Calculated properties

Calculations on monoclinic OsNi30Si9 (C2/m) with DFT-r2SCAN yield an energy of formation of -0.35 eV/atom.
With HSE06+D3, we obtain for triclinic Re7InTe8Se8Cl32 (P1) a calculated band gap of 1.65 eV.
With r2SCAN+rVV10, we obtain for triclinic Hg8GdP15 (P1) a shear modulus of 14 GPa and a Young's modulus of 38 GPa.
With r2SCAN+rVV10, we obtain for tetragonal Hf2HS (P4/nmm) a calculated band gap of 0.00 eV.
Calculations on rhombohedral LiB26N26 (R-3) with r2SCAN+D4 yield a calculated band gap of 0.00 eV.
Calculations on the (001) surface plane of monoclinic tantalum(V) oxybromide (C2/m) with r2SCAN+rVV10 yield a surface energy of 0.12 J/m2.
Calculations on the (211) surface plane of Pd2Gd2O7 pyrochlore with DFT-r2SCAN (remark: may be polar) yield a surface energy of 1.91 J/m2.
Calculations on rhombohedral K33OF31 (R3m) with r2SCAN+rVV10 yield a bulk modulus of 36 GPa.
With G0W0 from r2SCAN (with r2SCAN's spin-orbit coupling added), we obtain for orthorhombic indium vanadate (Cmcm) a calculated least direct gap by G0W0 with spin-orbit coupling of 5.35 eV and a calculated excess of the least direct gap over the band gap by G0W0 with spin-orbit coupling of 0.00 eV.
With DFT-HSE06, we obtain for Ga2Si2O7 (C2/c) a calculated least direct gap of 5.98 eV.
With DFT-r2SCAN, we obtain for the (100) surface plane of tetragonal Al2Ga2MnRe3Si4 (P4mm) (nonmagnetic calculation) a work function of 4.23 eV.
With the study of adsorption in HSE06+D4 (starting from r2SCAN's structures), we obtain for the (010) surface plane of orthorhombic Hf2Si3As (Cmcm) an adsorption energy of H by HSE06+D4 of -0.53 eV, an adsorption energy of OH by HSE06+D4 of 0.09 eV and an adsorption energy of H less that of OH by HSE06+D4 of -0.62 eV.